DFT results

silicon, substitutional platinum impurity neighboring a substitutional aluminum impurity (PtSi–AlSi), charge 0, spin 1/2, about C1 symmetry, nucleus: Si with 1 Pt at 2.34 Å and 3 Si at 2.34 to 2.39 Å, 4.02 Å from the atom with the most spin
functional: r2SCAN on HSE06 geometries
N↑ − N↓ in the atom's Voronoi cell: 0.080 electrons

aluminum nitride, substitutional arsenic on the aluminum site (AsAl), charge +1, spin 1/2, about Cs symmetry, nucleus: As with 4 N at 1.92 to 2.04 Å, part of the defect, 2.04 Å from the atom with the most spin
functional: PBEsol on HSE06 geometries
remark: this charge is never the stable one
N↑ − N↓ in the atom's Voronoi cell: 0.210 electrons

beta-silicon nitride (space group P6_3/m), substitutional antimony on the nitrogen site (SbN), charge -3, spin 1/2, on the N site with 3 Si at a mean 1.74 Å, about C1 symmetry, nucleus: Si with 3 N at 1.82 to 1.84 Å and 1 Si at 2.40 Å, 3.04 Å from the atom with the most spin
functional: r2SCAN on HSE06 geometries
remark: this charge is never the stable one
N↑ − N↓ in the atom's Voronoi cell: 0.098 electrons

4H-SiC (space group P63mc), Mn on Si's site, 4H polytype, charge -1, spin 2, on the quasi-cubic site of Si, about Cs symmetry, nucleus: Si with 4 C at 1.87 to 1.90 Å, 3.05 Å from the atom with the most spin
functional: r2SCAN on HSE06 geometries
N↑ − N↓ in the atom's Voronoi cell: 0.006 electrons